DFT results

1. (101) face of α-cristobalite (SiO$_{2}$) bearing 4.9 single silanols (≡Si–OH) per square nanometre, reaction O-H* + Si2H6 → O-SiH2(SiH3)* + H2 (first ligand exchange), 1.63 nm² surface cell: HSE06-D3(BJ)//r2SCAN+rVV10 (remark: r2SCAN+rVV10 missed its lab check on barriers) ΔE‡ relative to the adsorbed reactants 1.69 eV, ΔE$_{TS}$ (vs. separated reactants) 1.26 eV, reverse activation energy relative to the adsorbed products 2.27 eV, overall barrier for reaction and desorption, taken as the largest uphill energy difference from any earlier to any later state 1.69 eV
2. Si(100) 2×1 with each dimer OH-capped on one atom and H-capped on the other, the OH-capped atoms all on the same side of the row, etch step (*Si)2(*SiH)Si(OH) + HF(g) → (*Si)(*SiH)SiF(OH) + *SiH (HF breaking the Si-Si back bond), surface unit cell of 1.18 nm²: RPBE//r2SCAN+rVV10 (remark: r2SCAN+rVV10 missed its lab check on barriers) reaction barrier with respect to the adsorbed reactant 1.92 eV, ΔE$_{TS}$ (relative to the separated reactants) 1.54 eV, reverse activation barrier, E$_{a}$,rev 1.84 eV